DFT results

bare Pd(111) surface, C atom (in C2H5Al; bonded to 3 H and C) of reacted AlEt3 (split into C2H5Al (on Pd) and 2 × C2H5 (on Pd)), coverage 0.95 per nm²
functional: PBEsol ΔSCF on r2SCAN+rVV10 geometries
remark: not checked against measurements; other products may be lower; a charge-transfer final state, so the main line may lie higher
core-level C 1s binding-energy shift (relative to C bonded to 3 H and C in gaseous AlEt3, after adding the adsorbate-free surface's work function): -0.50 eV

bare Pt(111) surface, C atom (in CH3; bonded to 3 H, and to Pt of the surface) of the adsorbed product of the step GaMe3 → GaMe2* + Me*, coverage 0.94 per nm²
functional: r2SCAN ΔSCF on r2SCAN+rVV10 geometries
remark: not checked against measurements; the program warned about the relaxation's electronic state; the product may have lower forms
work-function-corrected C 1s BE shift (adsorbate-free surface Φ added) relative to C coordinated to 3 H and one Ga in trimethylgallium (TMG) vapor: -0.85 eV
initial-state part of the C 1s shift (relative to C bonded to 3 H and Ga in gaseous GaMe3, after adding the adsorbate-free surface's work function): 1.98 eV
final-state (screening) part of the C 1s shift (relative to C bonded to 3 H and Ga in gaseous GaMe3, after adding the adsorbate-free surface's work function): -2.83 eV

4H-SiC (P63mc), Al on Si's site next to a vacancy of C, 4H polytype, charge -1, on the C site with 4 Si at 1.88 to 1.90 Å and the Si site with 4 C at 1.88 to 1.89 Å, atom: C with 3 Si at 1.84 to 1.86 Å and 1 Al at 1.97 Å, 2.0 Å from the defect
functional: PBEsol ΔSCF on r2SCAN geometries
remark: such values missed their lab check; the ground state's spin is unsure
C 1s XPS chemical shift vs. the equivalent site in the defect-free crystal: -0.92 eV
C 1s core-level binding energy shift relative to the average over C sites in the perfect crystal: -0.95 eV

α-cristobalite SiO2(101) with 2.4 OSiMe3 and 2.4 OH per nm², C atom (in a molecule with no bond to the surface; bonded to 3 H and O; C-O 1.41 Å) of intact adsorbed Hf(OMe)4, coverage 0.61 per nm²
functional: HSE06 ΔSCF on r2SCAN+rVV10 geometries
remark: not checked against measurements; one of several forms of this termination
C 1s XPS chemical shift from C bound to 3 H and one O in gas-phase hafnium(IV) methoxide: -1.39 eV